Simulation summary

According to r2SCAN meta-GGA, Ti8NiCu3 (space group P4/mmm) has a Ti–Ni nearest-neighbor distance of 2.60 Å and a Ti–Cu nearest-neighbor distance of 2.69 Å.
According to r2SCAN meta-GGA, Ca2Au8Zn3Ga (space group C222, orthorhombic) has a (ρλ)_max (worst transport axis) of 19.2 ×10⁻¹⁶ Ω m².